Computed values

We ran DFT-PBEsol on a Zn substitutional on Mg in MgPtO3 (R3c) (sublattice concentration 1/8) (remark: doubtful) and found that its k at 589 nm is 1.282.
We ran DFT-PBEsol on FeRuAl6 (Pmn2_1) (remark: doubtful: two programs disagree under PBEsol) and found that its k at 589 nm is 1.998 and its refractive index at a wavelength of 193 nm is 1.115.